Computed values

Formula, Symmetry, Method, ΔE to next VB (same spin) [eV]
Cu2MnSnTe4 (copper manganese tin telluride), "I-42m, no. 121", r2SCAN+rVV10, 0.01